[HSE06] wurtzite BeO (P63mc), interstitial Zn, in the lowest form on its migration path (remark: a rival form or path lies close; not checked against measurements): relaxation volume (charge 0) = 21.1 Å³
[rev-vdW-DF2] atomic Br on Br-precovered (8.6 nm⁻²) Al/Sc-terminated Al3Sc(111), surface cell area 1.16 nm² (remark: this method missed its lab check on clean surfaces): adsorption energy (negative if bound) = -2.19 eV, change in adsorption energy from the clean surface (positive if weaker) = 1.37 eV